Formula & Case & Theory & Remark & out-of-plane polar cation–anion displacement in cation layer 1 [angstrom] & out-of-plane polar cation–anion displacement in cation layer 2 [angstrom] & out-of-plane polar cation–anion displacement in cation layer 3 [angstrom] & out-of-plane polar cation–anion displacement in cation layer 4 [angstrom] & out-of-plane polar cation–anion displacement in cation layer 5 [angstrom] & out-of-plane polar cation–anion displacement in cation layer 6 [angstrom] \\
\hline
short-circuited capacitor of tetragonal P4mm PbTiO₃(001) with Ni-terminated NiAl(001) electrodes & film of 16 cation layers, bottom termination TiO₂, top termination PbO, CsCl-structure NiAl electrodes matched to the film lattice, ideal abrupt interfaces, single-domain, P directed away from the bottom interface, planes numbered from the bottom interface & r2SCAN+rVV10 & not checked against measurements & 0.33 & 0.39 & 0.32 & 0.42 & 0.31 & 0.42 \\